First-principles data

formula	symmetry	method	remark	formation energy per atom [eV/atom]
GaB4N4P	R3m	PBEsol	-	-0.54
TiVN	P4/nmm	r²SCAN	-	-1.36
TaRuPtNi	Pmmm	HSE06	doubtful: it includes the strain energy of another functional's geometry	-0.54
Zr3Ti3Al2Si	P-62m	PBEsol	-	-0.49
CrAl2Ga2	Fmmm	SevenNet-0 (machine-learned potential)	-	-0.13
Ga2GeSe	I-42d	r2SCAN+D3(BJ)	-	-0.34
KScCdF6	P312	mBEEF	-	-3.37
K2PbHgCl6	R3	r²SCAN	-	-1.54
ZrW3O8	P1	rSCAN	doubtful: it includes the strain energy of another functional's geometry	-2.25
NaAlZrO4	I-4	HSE06	-	-2.96
Ti2VSi3	Amm2	optB86b-vdW	-	-0.49
InBPAs	Pmm2	HSE06	doubtful: it includes the strain energy of another functional's geometry	0.07
Sc4GaPS2	P2/m	r²SCAN	-	-1.65
MgLaPtAu	R3m	HSE06	doubtful: it includes the strain energy of another functional's geometry	-0.94
Sc2AlN3	Pmmm	r²SCAN	-	-1.81
Ga5N4Sb	Cm	MACE-MPA-0 (machine-learned potential)	-	-0.18
Mo2Ru	Fd-3m	N12	-	0.35
ZrTiN	Cmmm	TM	-	-1.34
InAl3N2As2	Cm	HSE06	-	-0.38
La3Y3Mg2InAl3	Imm2	vdW-DF3-opt1	doubtful: it includes the strain energy of another functional's geometry	-0.34
Cd2Hg3ZnS6	Cm	GAM	-	-0.27
NaIrS2	P3m1	PET-OMat-S (machine-learned potential)	-	-0.63
BaSr3Ga4Si4	P-6m2	WC	doubtful: it includes the strain energy of another functional's geometry	-0.47
MgPb4SSe4	R3m	r2SCAN+rVV10+SOC	doubtful: it includes the strain energy of another functional's geometry	-0.55